Formula	System	Theory	Remark	Largest free energy barrier at 25 °C measured from the reactants or any preceding minimum [kJ mol⁻¹]
NH₂O⁻-induced splitting of SiH(GeH₃)(OH)-GeH₃ (SiGe model cluster) at its Si–Ge bond under aqueous conditions	3 further explicit waters, etchant at 1 mol/L, an alternative to the lowest path found, associative path	r2SCAN-D4/SMD//B3LYP-D4	this method missed its lab check; ωB97M-V's barriers for Ge and SiGe are far above those from measured etch rates	46.2